Relaxed structures from a DFT study of the aqueous equilibrium [Ce(C5H7O2)(H2O)6]²⁺ + C5H7O2⁻ ⇌ [Ce(C5H7O2)2(H2O)4]⁺ + 2 H2O; ligand, in any protonation state: acetylacetonate

They can include metastable forms and fragments. Learned potentials proposed many of the starting structures.

A dissolved species (10 C, 1 Ce, 22 H and 8 O atoms, charge +1, doublet), relaxed in B3LYP-D4 in a continuum of water:
41
pbc="F F F"
Ce -0.045 -1.129 1.021
C -1.724 0.86 -2.908
C -0.794 -0.038 -2.131
O -1.191 -0.397 -0.972
C 0.429 -0.434 -2.709
C 1.35 -1.326 -2.121
C 2.564 -1.755 -2.908
O 1.23 -1.815 -0.949
H -1.865 1.796 -2.343
H -1.347 1.095 -3.912
H -2.712 0.379 -2.991
H 0.647 -0.077 -3.715
H 2.599 -1.31 -3.911
H 2.568 -2.854 -2.997
H 3.473 -1.473 -2.352
C 1.835 2.875 -0.575
C 0.854 2.066 0.236
O 1.217 0.883 0.551
C -0.38 2.643 0.599
C -1.367 2.022 1.394
C -2.582 2.814 1.809
O -1.307 0.814 1.801
H 2.807 2.902 -0.056
H 1.489 3.9 -0.761
H 1.996 2.366 -1.54
H -0.559 3.674 0.295
H -3.489 2.3 1.45
H -2.64 2.837 2.91
H -2.57 3.842 1.426
O -0.067 -3.785 1.115
O 2.367 -1.813 1.854
O -2.497 -2.051 1.354
O -0.013 -1.252 3.659
H 0.222 -2.102 4.063
H 2.96 -1.873 1.087
H -2.591 -2.741 2.03
H 0.821 -4.175 1.152
H 2.793 -1.175 2.449
H -0.831 -0.977 4.102
H -0.541 -4.168 1.87
H -3.111 -1.349 1.625

A dissolved species (10 C, 1 Ce, 22 H and 8 O atoms, charge +1, doublet), relaxed in B3LYP-D4 in a continuum of water:
41
pbc="F F F"
Ce -0.001 -0.761 -0.432
C -1.99 3.463 0.476
C -1.875 2.133 -0.227
O -0.794 1.48 -0.03
C -2.931 1.694 -1.049
C -2.933 0.503 -1.805
C -4.119 0.196 -2.687
O -1.987 -0.352 -1.806
H -2.941 3.971 0.27
H -1.155 4.111 0.162
H -1.887 3.307 1.562
H -3.801 2.344 -1.136
H -4.551 -0.773 -2.387
H -4.895 0.97 -2.64
H -3.777 0.086 -3.73
C 1.892 -0.361 3.94
C 1.841 -0.178 2.443
O 0.734 -0.461 1.875
C 2.989 0.292 1.771
C 3.08 0.569 0.391
C 4.365 1.137 -0.16
O 2.139 0.379 -0.449
H 2.871 -0.105 4.366
H 1.651 -1.409 4.185
H 1.116 0.266 4.408
H 3.87 0.5 2.379
H 5.135 1.272 0.611
H 4.155 2.107 -0.639
H 4.75 0.466 -0.946
O 0.876 -0.791 -2.912
O -0.838 -3.124 -1.366
O -2.013 -1.386 1.122
O 1.839 -2.632 -0.094
H 0.412 -1.41 -3.499
H -0.896 -3.835 -0.708
H 1.545 -3.512 0.189
H -1.786 -1.785 1.977
H 1.817 -1.006 -3.008
H -2.682 -1.972 0.735
H -1.742 -3.02 -1.702
H 2.516 -2.372 0.55

A dissolved species (10 C, 1 Ce, 22 H and 8 O atoms, charge +1, doublet), relaxed in B3LYP-D4 in a continuum of water:
41
pbc="F F F"
Ce 0.19 -1.23 -0.914
C -0.551 3.404 -0.464
C -0.983 1.965 -0.599
O -0.136 1.164 -1.119
C -2.269 1.587 -0.159
C -2.822 0.296 -0.285
C -4.255 0.064 0.126
O -2.189 -0.716 -0.738
H -1.341 4.049 -0.059
H -0.232 3.785 -1.448
H 0.329 3.446 0.201
H -2.908 2.368 0.251
H -4.284 -0.709 0.911
H -4.743 0.975 0.495
H -4.821 -0.329 -0.735
C -0.176 0.747 3.353
C 0.571 0.299 2.123
O 0.02 -0.62 1.428
C 1.81 0.896 1.814
C 2.641 0.531 0.734
C 3.996 1.18 0.598
O 2.331 -0.33 -0.154
H 0.374 1.499 3.934
H -0.391 -0.126 3.991
H -1.147 1.167 3.042
H 2.185 1.655 2.5
H 4.208 1.895 1.403
H 4.051 1.699 -0.374
H 4.774 0.399 0.59
O 1.465 -0.575 -3.134
O -0.923 -2.419 -3.001
O -0.894 -3.381 0.16
O 1.879 -3.236 -1.26
H 1.8 -1.326 -3.649
H -0.34 -3.017 -3.495
H 1.632 -4.079 -0.846
H -0.402 -3.749 0.912
H 2.25 -0.041 -2.932
H -1.776 -3.183 0.512
H -1.7 -2.954 -2.777
H 2.775 -3.05 -0.938

A dissolved species (10 C, 1 Ce, 24 H and 9 O atoms, charge +1, doublet), relaxed in B3LYP-D4 in a continuum of water:
44
pbc="F F F"
Ce -0.951 0.298 -0.43
C -0.015 -4.377 0.25
C -0.323 -2.964 0.683
O -0.591 -2.133 -0.247
C -0.305 -2.647 2.056
C -0.619 -1.388 2.607
C -0.592 -1.214 4.106
O -0.94 -0.359 1.925
H 0.842 -4.364 -0.443
H 0.209 -5.041 1.094
H -0.876 -4.778 -0.31
H -0.055 -3.448 2.751
H 0.113 -0.407 4.364
H -1.589 -0.893 4.451
H -0.304 -2.132 4.635
C 1.618 3.768 -2.577
C 1.417 2.527 -1.744
O 0.244 2.025 -1.748
C 2.507 1.994 -1.026
C 2.484 0.803 -0.269
C 3.757 0.325 0.384
O 1.451 0.077 -0.093
H 0.922 4.551 -2.235
H 2.647 4.149 -2.529
H 1.361 3.544 -3.626
H 3.459 2.518 -1.103
H 4.606 0.998 0.205
H 4.003 -0.68 0.002
H 3.592 0.226 1.469
O -3.104 1.44 0.608
O -2.305 1.57 -2.425
O -0.318 2.313 1.214
O -0.291 -0.939 -2.694
O -3.164 -1.049 -1.063
H -3.019 1.638 1.554
H -3.859 0.833 0.546
H -3.025 2.136 -2.105
H -1.543 2.167 -2.555
H 0.588 2.628 1.064
H -0.277 1.817 2.05
H -0.974 -0.916 -3.383
H -0.325 -1.842 -2.328
H -2.908 -1.979 -1.166
H -3.546 -0.796 -1.918

A dissolved species (10 C, 1 Ce, 20 H and 7 O atoms, charge +1, doublet), relaxed in B3LYP-D4 in a continuum of water:
38
pbc="F F F"
Ce -0.358 -0.14 0.562
C 1.35 3.107 -2.422
C 0.685 2.632 -1.155
O 0.313 1.407 -1.135
C 0.499 3.537 -0.092
C -0.189 3.262 1.11
C -0.37 4.367 2.12
O -0.69 2.128 1.409
H 1.662 4.158 -2.367
H 0.65 2.979 -3.265
H 2.227 2.474 -2.632
H 0.868 4.552 -0.234
H 0.081 4.057 3.078
H 0.079 5.315 1.798
H -1.447 4.517 2.305
C 1.802 -4.384 0.129
C 0.785 -3.323 -0.21
O 0.788 -2.278 0.525
C -0.093 -3.533 -1.293
C -1.095 -2.638 -1.717
C -1.97 -3.011 -2.888
O -1.329 -1.507 -1.171
H 1.657 -4.706 1.174
H 2.813 -3.949 0.064
H 1.74 -5.258 -0.532
H 0.006 -4.47 -1.842
H -3.024 -3.019 -2.562
H -1.715 -3.989 -3.314
H -1.881 -2.237 -3.668
O -2.908 0.079 0.911
O 2.063 0.548 1.243
O -0.545 -0.795 3.068
H -3.432 -0.738 0.89
H -3.205 0.556 1.702
H 2.371 0.284 2.124
H 2.207 1.508 1.2
H -0.515 -0.062 3.703
H 0.118 -1.431 3.382

A dissolved species (10 C, 1 Ce, 18 H and 6 O atoms, charge +1, doublet), relaxed in B3LYP-D4 in a continuum of water:
35
pbc="F F F"
Ce 0.104 0.579 0.646
C 3.538 -0.716 -2.366
C 2.414 0.155 -1.866
O 1.873 -0.196 -0.76
C 2.026 1.279 -2.621
C 0.993 2.176 -2.281
C 0.689 3.333 -3.198
O 0.275 2.081 -1.229
H 4.334 -0.754 -1.605
H 3.958 -0.359 -3.315
H 3.167 -1.747 -2.496
H 2.567 1.469 -3.547
H 1.34 3.358 -4.081
H -0.363 3.271 -3.522
H 0.797 4.277 -2.638
C -3.065 -2.668 -0.699
C -2.204 -1.936 0.298
O -1.484 -0.984 -0.166
C -2.232 -2.32 1.651
C -1.494 -1.711 2.688
C -1.63 -2.234 4.095
O -0.699 -0.726 2.52
H -3.649 -3.475 -0.24
H -2.425 -3.084 -1.494
H -3.75 -1.949 -1.18
H -2.883 -3.151 1.922
H -2.336 -3.071 4.17
H -0.64 -2.558 4.456
H -1.961 -1.415 4.755
O -1.343 2.536 1.453
O 2.085 1.191 2.188
H -1.544 2.612 2.4
H -1.138 3.438 1.157
H 2.775 1.77 1.825
H 1.905 1.53 3.079

A dissolved species with 12 outer waters (10 C, 1 Ce, 48 H and 21 O atoms, charge +1, doublet), relaxed in B3LYP-D4 in a continuum of water:
80
pbc="F F F"
Ce -0.232 0.189 -0.356
C 0.148 -4.282 1.501
C 0.457 -2.81 1.39
O -0.346 -2.102 0.697
C 1.621 -2.319 2.021
C 2.015 -0.978 2.096
C 3.299 -0.624 2.798
O 1.322 0.007 1.637
H 0.336 -4.76 0.525
H 0.762 -4.782 2.261
H -0.919 -4.422 1.73
H 2.256 -3.05 2.519
H 3.933 -0.04 2.112
H 3.076 0.022 3.663
H 3.848 -1.51 3.14
C 3.755 2.706 -1.136
C 2.94 1.44 -1.075
O 1.671 1.582 -1.063
C 3.593 0.193 -1.051
C 2.942 -1.053 -1.138
C 3.763 -2.313 -1.238
O 1.674 -1.198 -1.151
H 3.502 3.338 -0.269
H 4.835 2.514 -1.145
H 3.477 3.272 -2.04
H 4.682 0.194 -1.053
H 4.842 -2.115 -1.251
H 3.479 -2.861 -2.151
H 3.521 -2.963 -0.381
O -2.206 0.335 1.448
O -1.858 2.039 -1.554
O -0.186 2.516 0.793
O -0.22 -0.034 -3.076
O -2.504 -0.99 -1.286
H -1.784 0.342 2.34
H -2.827 -0.426 1.431
H -2.435 2.418 -0.856
H -1.196 2.728 -1.814
H 0.673 2.675 1.243
H -0.842 2.994 1.338
H -1.126 0.096 -3.425
H -0.019 -0.989 -3.222
H -2.246 -1.919 -1.506
H -2.83 -0.581 -2.114
O 0.278 3.57 -2.328
H 0.851 3.002 -1.759
H 0.448 3.195 -3.22
O 0.449 -2.725 -3.034
H 0.983 -2.362 -2.288
H -0.315 -3.146 -2.591
O 1.002 1.979 -4.524
H 0.563 1.998 -5.387
H 0.623 1.192 -4.063
O -3.812 -4.4 0.201
H -4.603 -4.689 -0.278
H -4.002 -3.472 0.474
O -1.984 4.093 2.364
H -1.904 5.005 2.045
H -2.687 3.679 1.806
O -0.605 0.416 3.645
H -0.586 -0.334 4.258
H 0.125 0.254 3.006
O -3.472 2.591 0.657
H -3.119 1.732 1.006
H -4.435 2.49 0.611
O -1.623 -3.537 -1.274
H -1.15 -3.125 -0.511
H -2.4 -3.981 -0.862
O 2.077 2.589 2.36
H 1.462 2.791 3.1
H 1.944 1.63 2.183
O -0.03 3.071 4.211
H -0.691 3.487 3.621
H -0.261 2.116 4.168
O -2.91 0.582 -3.506
H -2.688 1.322 -2.886
H -3.566 0.912 -4.137
O -4.032 -1.687 0.813
H -3.643 -1.391 -0.05
H -4.932 -1.328 0.835

A dissolved species with 12 outer waters (10 C, 1 Ce, 48 H and 21 O atoms, charge +1, doublet), relaxed in B3LYP-D4 in a continuum of water:
80
pbc="F F F"
Ce -0.049 0.234 0.563
C 1.489 -4.331 0.921
C 0.95 -3.033 1.463
O 0.276 -2.311 0.652
C 1.201 -2.684 2.804
C 0.665 -1.558 3.455
C 0.938 -1.36 4.924
O -0.067 -0.675 2.883
H 2.178 -4.11 0.09
H 2.015 -4.922 1.682
H 0.66 -4.925 0.503
H 1.801 -3.371 3.4
H 1.37 -0.358 5.079
H -0.013 -1.39 5.482
H 1.616 -2.121 5.331
C 2.718 3.874 -0.927
C 2.472 2.494 -0.373
O 1.38 1.923 -0.715
C 3.439 1.911 0.47
C 3.346 0.62 1.035
C 4.525 0.054 1.786
O 2.317 -0.123 0.952
H 1.931 4.548 -0.551
H 3.7 4.274 -0.645
H 2.629 3.856 -2.025
H 4.355 2.474 0.649
H 5.359 0.764 1.866
H 4.873 -0.856 1.27
H 4.201 -0.251 2.794
O -2.19 1.701 1.451
O -1.077 1.483 -1.609
O 0.627 2.237 2.11
O 0.792 -1.054 -1.635
O -2.321 -0.936 -0.01
H -1.979 2.237 2.247
H -2.86 1.052 1.766
H -1.866 2.048 -1.427
H -0.307 2.08 -1.657
H 1.556 2.339 2.366
H 0.081 2.456 2.897
H 0.167 -0.967 -2.388
H 0.642 -1.933 -1.24
H -2.235 -1.874 -0.317
H -2.996 -0.511 -0.605
O 0.591 0.571 -5.465
H 0.262 1.309 -5.999
H 1.216 0.978 -4.807
O -1.367 2.704 3.907
H -1.678 3.426 4.472
H -1.722 1.856 4.284
O -1.801 -3.502 -0.747
H -1.633 -3.428 -1.717
H -0.946 -3.28 -0.318
O 3.405 -0.716 -2.41
H 3.647 -1.425 -3.024
H 2.491 -0.939 -2.108
O -3.815 -0.424 -4.125
H -4.038 0.28 -4.753
H -2.83 -0.406 -4.056
O 2.25 1.527 -3.547
H 1.744 1.773 -2.751
H 2.772 0.747 -3.242
O -2.144 0.185 4.453
H -2.877 -0.006 3.833
H -1.352 -0.119 3.944
O -4.276 0.223 -1.473
H -4.084 1.175 -1.346
H -4.159 0.05 -2.437
O -1.113 -0.376 -3.584
H -1.174 0.36 -2.924
H -0.551 -0.028 -4.325
O -3.796 -0.437 2.23
H -4.735 -0.426 1.994
H -3.324 -0.819 1.449
O -3.319 2.754 -0.755
H -3.518 3.702 -0.774
H -2.985 2.545 0.154
O -1.467 -3.141 -3.463
H -0.649 -3.528 -3.811
H -1.333 -2.169 -3.527

A dissolved species with 12 outer waters (10 C, 1 Ce, 46 H and 20 O atoms, charge +1, doublet), relaxed in B3LYP-D4 in a continuum of water:
77
pbc="F F F"
Ce -0.568 -0.333 -0.166
C -2.072 2.616 -3.583
C -1.266 1.464 -3.043
O -1.656 0.968 -1.931
C -0.159 0.993 -3.774
C 0.647 -0.106 -3.425
C 1.764 -0.514 -4.351
O 0.509 -0.793 -2.354
H -2.088 3.423 -2.832
H -1.673 3.004 -4.528
H -3.115 2.293 -3.733
H 0.064 1.495 -4.715
H 1.737 0.027 -5.305
H 1.717 -1.599 -4.536
H 2.728 -0.313 -3.854
C 2.031 3.475 -1.376
C 0.95 2.742 -0.626
O 1.08 1.475 -0.521
C -0.115 3.481 -0.069
C -1.138 2.96 0.741
C -2.124 3.9 1.384
O -1.293 1.712 0.988
H 2.99 3.353 -0.846
H 1.815 4.546 -1.483
H 2.151 3.022 -2.373
H -0.101 4.559 -0.219
H -3.146 3.606 1.095
H -2.056 3.801 2.48
H -1.95 4.947 1.104
O -0.794 -2.95 -0.565
O 1.557 -1.353 0.913
O -3.119 -0.951 0.077
O -1.019 -1.045 2.353
H -1.221 -2.01 2.356
H 2.152 -1.542 0.151
H -3.3 -1.449 0.888
H 0.015 -3.474 -0.763
H 1.94 -0.586 1.424
H -1.838 -0.575 2.634
H -1.105 -3.312 0.297
H -3.289 -1.579 -0.67
O -2.926 0.827 2.91
H -3.866 0.828 2.677
H -2.448 1.26 2.152
O 3.667 0.551 -0.979
H 2.739 0.864 -0.85
H 3.574 -0.407 -1.14
O 1.464 -3.837 2.002
H 1.563 -2.885 1.739
H 2.115 -3.999 2.701
O -1.363 1.548 5.151
H -1.996 1.348 4.431
H -0.611 0.944 4.972
O 4.909 0.996 1.436
H 5.549 0.286 1.592
H 4.518 0.802 0.545
O -3.064 -2.63 -2.061
H -2.208 -2.917 -1.666
H -3.619 -3.424 -2.08
O 2.321 0.751 2.361
H 2.056 0.442 3.251
H 3.299 0.817 2.316
O 2.73 -2.112 -1.469
H 1.927 -1.718 -1.89
H 2.474 -3.04 -1.276
O 1.539 -4.474 -0.671
H 1.582 -5.402 -0.945
H 1.614 -4.467 0.312
O 0.696 -0.266 4.376
H 0.862 -1 4.986
H 0.123 -0.641 3.662
O -4.16 1.519 -0.869
H -4.121 0.696 -0.347
H -3.282 1.491 -1.314
O -1.243 -3.744 2.045
H -0.29 -3.961 2.196
H -1.765 -4.421 2.5

A dissolved species with 12 outer waters (10 C, 1 Ce, 46 H and 20 O atoms, charge +1, doublet), relaxed in B3LYP-D4 in a continuum of water:
77
pbc="F F F"
Ce -0.539 -0.293 -0.261
C -2.054 1.971 -4.18
C -1.11 1.106 -3.387
O -1.591 0.531 -2.352
C 0.224 0.967 -3.82
C 1.186 0.12 -3.241
C 2.556 0.029 -3.861
O 0.977 -0.595 -2.199
H -2.478 2.742 -3.516
H -1.566 2.454 -5.036
H -2.895 1.356 -4.541
H 0.518 1.518 -4.713
H 2.641 0.619 -4.781
H 2.797 -1.025 -4.074
H 3.301 0.387 -3.13
C 1.348 3.857 -1.528
C 0.303 2.984 -0.882
O 0.686 1.838 -0.457
C -1.007 3.482 -0.746
C -2.06 2.836 -0.07
C -3.349 3.579 0.167
O -1.995 1.642 0.38
H 2.061 4.201 -0.76
H 0.91 4.735 -2.019
H 1.918 3.265 -2.26
H -1.198 4.487 -1.121
H -4.188 2.99 -0.238
H -3.516 3.673 1.253
H -3.348 4.579 -0.285
O -0.456 -2.875 -0.505
O 1.561 -1.055 1.127
O -2.854 -1.366 -0.41
O -1.215 -0.602 2.216
H -1.144 -1.505 2.613
H 2.223 -1.293 0.432
H -3.11 -2.056 0.232
H 0.353 -3.428 -0.435
H 2.006 -0.414 1.733
H -2.15 -0.307 2.342
H -1.129 -3.286 0.082
H -3.627 -0.831 -0.685
O 3.335 1.884 0.379
H 2.433 1.807 -0.012
H 3.892 1.213 -0.083
O -0.928 -3.038 3.454
H -0.753 -2.588 4.316
H -0.035 -3.299 3.125
O 0.349 0.683 4.094
H -0.216 0.318 3.374
H 1.239 0.757 3.687
O 2.997 -1.929 -1.032
H 2.268 -1.519 -1.567
H 2.737 -2.862 -0.872
O 1.572 -3.477 2.378
H 2.296 -3.52 3.021
H 1.601 -2.559 2.002
O 4.954 -0.056 -0.752
H 5.272 0.17 -1.639
H 4.33 -0.807 -0.888
O -3.694 0.556 2.159
H -3.86 1.179 2.882
H -3.199 1.076 1.474
O 1.892 -4.33 -0.196
H 1.969 -5.277 -0.389
H 1.882 -4.24 0.787
O 2.809 0.772 2.745
H 3.625 0.436 3.143
H 3.085 1.271 1.924
O -2.537 -3.581 1.252
H -2.97 -4.447 1.286
H -2.11 -3.458 2.128
O -4.273 0.551 -1.767
H -3.332 0.63 -2.063
H -4.753 0.223 -2.541
O -0.146 -1.55 5.64
H 0.081 -0.713 5.159
H -0.802 -1.29 6.304
